Computed values

[optB88-vdW//rev-vdW-DF2] reaction Me-amd* → CH3NC(CH2)NCH3* + H* on Si-terminated IrSi(011) (axes b < a < c), Me-amd: N,N'-dimethylacetamidinate (remark: not checked against measurements): reaction energy (each species adsorbed separately) = 0.77 eV
[r²SCAN] a-In-Ga-O (cation ratio In:Ga = 1:1), O atom (bonded to 1 In and 2 Ga; 3.67 Å from the defect) at an O vacancy holding one H (charge -1; as H on metal; the missing O was bonded to 3 In; nearest metals In at 1.6 Å, In at 2.1 Å, Ga at 3.1 Å, In at 3.5 Å and In at 3.6 Å) (remark: not checked against measurements; a learned potential made the glass; it may ionize in a larger cell; metals trap two of the electrons, and in HSE06 such forms are almost never as stable as charge +1; without the cell's charged background, about 0.2 eV higher per unit of positive charge; with the core hole its sign may differ): initial-state O 1s binding-energy shift (relative to its element's mean in the defect-free film) = -0.34 eV, initial-state O 1s binding-energy shift (relative to the same atom without the defect) = -0.23 eV
[ωB97M-V//r2SCAN+rVV10] bare (111) facet of bixbyite-structured Sc2O3, reaction Sc* + 3 Hacac(g) → Sc vacancy holding 3 H + Sc(acac)3(g) at a top Sc atom (originally bonded to 5 O), 1.67 nm² cell (remark: r2SCAN+rVV10 missed its lab check on which materials etch; the last uptake includes an O atom's return to its site): overall reaction energy per atom removed = -1.60 eV
[r2SCAN+rVV10] a free-standing (011) film of 8 cation layers cut from polar orthorhombic (Pca21) Hf0.5Zr0.5O2, polar axis c, Hf and Zr in alternate planes, at +1.5% biaxial strain, bare, faces named by its polarization as cut (remark: not checked against measurements; the film left that phase as it relaxed, and what it became depends on the search): mean bond length in cation layer 1 (counted from the polarization's positive face) = 2.115 Å, mean bond length in cation layer 2 (counted from the polarization's positive face) = 2.138 Å, mean bond length in cation layer 3 (counted from the polarization's positive face) = 2.115 Å, mean bond length in cation layer 4 (counted from the polarization's positive face) = 2.123 Å, mean bond length in cation layer 5 (counted from the polarization's positive face) = 2.123 Å, mean bond length in cation layer 6 (counted from the polarization's positive face) = 2.115 Å
[r2SCAN+rVV10] a-SiO2 with 4.1 surface OH sites per nm², gain peak (mostly the rock of CH3 bonded to N; the higher in wavenumber of 2 such) in the infrared difference spectrum (after less before, reacting groups only, field normal to the surface, 20 cm-1 line width) of the step O-H* + SiMe2(NMe2)2 → O-SiMe(NMe2)2* + CH4, 1.5 nm² cell (remark: not checked against measurements; one small patch, and a learned potential made the glass; the product may have lower forms): infrared intensity gained (per cell, as that of one line of the same height) = 32 km/mol
[harmonic transition-state theory on r2SCAN+rVV10//rev-vdW-DF2] elementary step CHCHC* + * → CHC* + CH* on Si-terminated Mo3Si(110) (remark: the same calculation in rev-vdW-DF2 missed its lab check on barriers): log10 of the forward rate constant in s⁻¹ (200 °C) = -5.2, log10 of the forward rate constant in s⁻¹ (300 °C) = -1.9, log10 of the forward rate constant in s⁻¹ (400 °C) = 0.4, log10 of the backward rate constant in s⁻¹ (300 °C, per site at unit coverages) = 5.8
[optB88-vdW//rev-vdW-DF2] CH2CHCCH2 adsorbed on the Rh(211) surface (remark: the same calculation in rev-vdW-DF2 missed its lab check): formation energy (against CH4(g) and H2(g)) = 3.00 eV
[rev-vdW-DF2] the reaction Ir(cod)* + O* → Ir* + cyclo[CH(O)CH2CH2CHCHCH2CH2CH]* on Ir(211), cod: 1,5-cyclooctadiene (remark: this method puts whole depositions too far uphill): reaction energy (each species adsorbed separately) = 1.05 eV
[r2SCAN+rVV10] otherwise clean Si(001) surface in its 2×1 reconstruction under −3.0% in-plane strain, reaction H* + H* → H2(g) (recombinative desorption) at the two atoms of one dimer (Si-H and Si-H), 2.22 nm² cell (remark: not checked against measurements): reaction energy (to the separated products) = 2.02 eV, reaction energy (to the adsorbed products, before desorption) = 1.95 eV, desorption energy of the gaseous product = 0.07 eV
[r2SCAN with HSE06 band edges] rhombohedral FOY in R-3m, N interstitial (remark: a lower state may be missing; the guest may have taken a host atom's site): zero phonon line (hole capture at charge -3) = 3.60 eV, relaxation energy (hole capture at charge -3) = 1.18 eV, mean phonon energy (hole capture at charge -3) = 45 meV, lower bound on the Huang Rhys factor (hole capture at charge -3) = 26.3, classical barrier to nonradiative capture (hole capture at charge -3) = 1.23 eV, emission width at 300 K (hole capture at charge -3) = 0.65 eV
[HSE06] In-doped wurtzite AlN with In on 33.3% of cation sites, stress-free, one quasi-random Al32In16N48 cell (remark: not checked against measurements): lattice constant a = 3.242 Å, lattice constant c = 5.221 Å
[r2SCAN+rVV10] Ta in place of Hf paired with N in place of O at the 180° domain wall on (010) in polar orthorhombic (Pca21) Hf0.5Zr0.5O2, with the tetragonal pattern kept and the polar layers in register, cations ordered in planes that alternate along c, charge 0, defect at (0, 0, 0) and (0.25, -0.25, 0.25) of the non-polar parent's cell, 3-fold O site, one defect per 53 Å² of wall, wall moving with oxygen staying in its cation tetrahedron (remark: not checked against measurements; the wall slides freely from some places): highest overall climb for the wall to pass the defect (easier direction) = 0.278 eV, highest overall climb for the wall to pass the defect (harder direction) = 0.683 eV
[HSE06 on r2SCAN geometries] amorphous In-Ga-Zn oxide (In:Ga:Zn = 2:1:1), O atom (bonded to 1 In and 2 Ga at 1.86 to 2.05 Å), defect-free, quenched sample 7 (remark: such values missed their lab check; a learned potential made the glass): quadrupole coupling C_Q of ¹⁷O = 6.73 MHz
[r2SCAN-D4//ωB97X-D3(BJ)] gas-phase DEA reaction TiCl(NH2)3 + e⁻ → Ti(NH2)3 + Cl⁻ (remark: not checked against measurements): thermochemical threshold energy at 0 K = 1.16 eV
[ωB97M-V//ωB97X-D3(BJ) (ωB97X-V for some structures)] gas-phase adduct of Ru(C6H6) with HI preceding oxidative addition to form RuH(C6H6)I, triplet (remark: not checked against measurements): enthalpy at 298 K relative to the separated reactants = -70.6 kJ/mol
[r²SCAN] nitrogen-on-oxygen substitutional defect in InGaZnO4 (amorphous, low density, 5.24 g/cm³), at an O site originally bonded to Ga at 1.81 Å, Ga at 1.85 Å, Zn at 2.01 Å, Fermi level at the conduction band minimum, against ½N2 and ½O2 (remark: a learned potential made the glass; not checked against measurements, and a related check on crystals missed; one site in one model; may include the glass's own relaxation): formation energy (charge +1) = 5.68 eV